{"formula": "Ti6WIr5(010)", "sg": "Cmmm", "case": "19.3 Å thick layer", "xc": "r2SCAN", "average nearest-neighbour interatomic distance [Å]": 2.640, "slab thickness between the outermost nuclei [Å]": 17.55, "shortest interatomic contact [Å]": 2.523}
{"formula": "VGa2Al8", "sg": "P-1", "case": "(001) surface, 20.8 Å film", "xc": "PBEsol", "average nearest-neighbour interatomic distance [Å]": 2.710, "slab thickness between the outermost nuclei [Å]": 19.75, "shortest interatomic contact [Å]": 2.678}
{"formula": "RuCuAl4(101)", "sg": "P4/nbm", "case": "11.7 Å thick layer", "xc": "PBEsol", "average nearest-neighbour interatomic distance [Å]": 2.480, "slab thickness between the outermost nuclei [Å]": 10.36, "shortest interatomic contact [Å]": 2.441}
{"formula": "BaAuO2", "sg": "R-3m", "case": "(11-20) surface, 6.3 Å film", "xc": "r2SCAN", "average nearest-neighbour interatomic distance [Å]": 2.075, "slab thickness between the outermost nuclei [Å]": 3.978, "shortest interatomic contact [Å]": 1.889}
{"formula": "NbInS2(11-20)", "sg": "P-6m2", "case": "8.2 Å thick layer", "xc": "r2SCAN", "average nearest-neighbour interatomic distance [Å]": 2.526, "slab thickness between the outermost nuclei [Å]": 6.973, "shortest interatomic contact [Å]": 2.380}
{"formula": "HfTaSi(001)", "sg": "I4/mmm", "case": "21.7 Å thick layer", "xc": "r2SCAN", "average nearest-neighbour interatomic distance [Å]": 2.726, "slab thickness between the outermost nuclei [Å]": 19.21, "shortest interatomic contact [Å]": 2.704}
{"formula": "Ra2Si(110)", "sg": "Fm-3m", "case": "11.4 Å thick layer", "xc": "r2SCAN", "average nearest-neighbour interatomic distance [Å]": 3.426, "slab thickness between the outermost nuclei [Å]": 8.764, "shortest interatomic contact [Å]": 3.387}
{"formula": "AgZnPO4(100)", "sg": "I-4", "case": "12.8 Å thick layer", "xc": "HSE06", "average nearest-neighbour interatomic distance [Å]": 1.699, "slab thickness between the outermost nuclei [Å]": 12.32, "shortest interatomic contact [Å]": 1.498}
{"formula": "Cu5Sn(100)", "sg": "Cmmm", "case": "5.7 Å thick layer", "xc": "r2SCAN", "average nearest-neighbour interatomic distance [Å]": 2.514, "slab thickness between the outermost nuclei [Å]": 4.534, "shortest interatomic contact [Å]": 2.420}
{"formula": "SmPdZn", "sg": "P-62m", "case": "(10-10) surface, 6.2 Å film", "xc": "PBEsol", "average nearest-neighbour interatomic distance [Å]": 2.731, "slab thickness between the outermost nuclei [Å]": 5.046, "shortest interatomic contact [Å]": 2.643}
{"formula": "BaSe2S(100)", "sg": "P-42_1m", "case": "7.1 Å thick layer", "xc": "HSE06", "average nearest-neighbour interatomic distance [Å]": 2.470, "slab thickness between the outermost nuclei [Å]": 6.360, "shortest interatomic contact [Å]": 2.198}
{"formula": "NaNdSe2", "sg": "R-3m", "case": "(11-20) surface, 4.2 Å film", "xc": "PBEsol", "average nearest-neighbour interatomic distance [Å]": 2.771, "slab thickness between the outermost nuclei [Å]": 2.236, "shortest interatomic contact [Å]": 2.745}